Calculated properties

With ωB97M-V//r2SCAN+rVV10, we obtain for the reaction H2S(g) → SH* + H* (dissociative adsorption; SH goes to the Ga atom and H to the As atom) at a threefold atom at the trench's edge and the dimer atom that it bears (bare Ga and bare As) on clean GaAs(001)-β2(2×4) (2.55 nm² cell) (remark: not checked against measurements) an adsorption energy before reaction (negative if bound) of -0.73 eV and a reaction energy with the separated reactants as the zero of energy, to the product of -1.14 eV.
Calculations on the etch step (*O)2SiF2 + CF4(g) → (*O)SiF3 + *OCF3 (CF4 breaking the Si-O back bond) on F-terminated α-quartz SiO2(0001) (9.7 F/nm²) (1.44 nm² cell) with HSE06-D3(BJ)//r2SCAN+rVV10 with a ωB97M-V cluster correction (remark: not checked against measurements) yield a reactant adsorption energy (negative if bound) of -0.14 eV and a product energy minus the sum of the isolated reactant energies of 1.64 eV.
Calculations on the etch step (*Si)2(*SiF)Si• + CHF3(g) → (*Si)2(*SiF)SiF + CHF2(g) (the dangling bond taking F from CHF3) on Si(100)-(2×1):F with one F on each dimer atom (1.18 nm² cell) with rev-vdW-DF2//r2SCAN+rVV10 (remark: not checked against measurements) yield an adsorption energy before reaction (negative if bound) of -0.25 eV, a reaction energy from the separated reactants to the separated products of -0.19 eV, an energy change from the separated reactants to the products as adsorbed, desorption not included of -0.43 eV and an E_des of the gaseous product of 0.24 eV.
With r2SCAN+rVV10, we obtain for the reaction (O)2AlMe* + H2O → (O)2Al(OH)* + CH4 (co-reactant's ligand exchange; following O-H* + AlMe3 → O-AlMe2* + CH4 and then O-H* + O-AlMe2* → (O)2AlMe* + CH4; the grafted Al is bonded to one Al, two O and one OH of the surface) on hydroxylated alpha-Al2O3 (0001) surface with 15.3 bridging OH groups per square nanometre (1.37 nm² cell) (remark: not checked against measurements) an adsorption energy before reaction (negative if bound) of -0.68 eV, a reaction energy from separated reactants to separated products of -0.96 eV, a reaction energy at the most stable site found, from separated reactants to separated products of -1.42 eV, an E_rxn with the gaseous product still adsorbed, relative to the separated reactants of -1.13 eV and a product desorption energy of 0.17 eV.
Calculations on the reaction GeCl2(g) → GeCl2* (addition to dangling bonds; the Ge atom bridges the two sites) at two bonded surface atoms (bare Ge and bare Ge) on otherwise hydrogen-covered silicon (110) surface (1.25 nm² cell) with HSE06-D3(BJ)//r2SCAN+rVV10 with a ωB97M-V cluster correction (remark: not checked against measurements; one of the step's bonds has already formed) yield an adsorption energy before reaction (negative if bound) of -0.80 eV.
With RPBE//r2SCAN+rVV10, we obtain for the ligand transfer O* + COF2 → O-COF* + F*, which hands F to a top Hf atom (originally bonded to 6 O) on bare (-111) surface of monoclinic HfO2 (1.31 nm² cell) (remark: not checked against measurements) an adsorption energy before reaction (negative if bound) of 0.03 eV and a reaction energy with the separated reactants as the zero of energy of -1.79 eV.
Calculations on the reaction N-W(NtBu)2(NMe2)* + NH3 → N-W(NtBu)2(NH2)* + HNMe2 (co-reactant's ligand exchange; following N-H* + W(NtBu)2(NMe2)2 → N-W(NtBu)2(NMe2)* + HNMe2; the grafted W is bonded to one NH of the surface) on β-phase Si3N4(0001) with surface group densities of 6.0 nm⁻² (NH2) and 6.0 nm⁻² (NH) (1.50 nm² cell) with r2SCAN+rVV10 (remark: not checked against measurements) yield an adsorption energy before reaction (negative if bound) of -0.36 eV, a reaction energy from separated reactants to separated products of 0.33 eV, a reaction energy at the most stable site found, from separated reactants to separated products of 0.25 eV, an E_rxn with the gaseous product still adsorbed, relative to the separated reactants of -0.14 eV and a product desorption energy of 0.47 eV.
Calculations on the reaction Zn(C2H5)2(g) + NH2* → NH(ZnC2H5)* + C2H6(g) (exchange with a surface group; the two bonds swap partners) at a surface Ga atom on otherwise clean GaN(10-10) (a neighbouring N bears H, 1.32 nm² cell) with HSE06-D3(BJ)//r2SCAN+rVV10 (remark: not checked against measurements) yield an adsorption energy before reaction (negative if bound) of -1.47 eV, a reaction energy from separated reactants to separated products of -1.74 eV, an E_rxn with the gaseous product still adsorbed, relative to the separated reactants of -2.17 eV and a product desorption energy of 0.43 eV.
With ωB97M-V//r2SCAN+rVV10, we obtain for the reaction Si3H8(g) + H* → SiH3* + Si2H6(g) (exchange with a surface group; the molecule's Si atom gives one of its own H atoms to the leaving group, and takes the surface's) at a surface Ge atom on Ge(001) surface with a 2×1 surface unit cell and H termination (2.56 nm² cell) (remark: not checked against measurements) an adsorption energy before reaction (negative if bound) of -0.61 eV, a reaction energy from separated reactants to separated products of -0.41 eV, an E_rxn with the gaseous product still adsorbed, relative to the separated reactants of -0.76 eV and a product desorption energy of 0.35 eV.